DFT results

La3Tl3S3Te2Se (Cm) by WC (remark: doubtful: it includes the strain energy of another functional's geometry) → E_form -1.33 eV/atom
TiZnLa2O6 (R-3) by PBEsol → E_form -3.05 eV/atom
MgAgLa2 (Amm2) by PBEsol → E_form -0.10 eV/atom
Na3AlP2 (Ibam) by LDA (remark: doubtful: it includes the strain energy of another functional's geometry) → E_form -0.53 eV/atom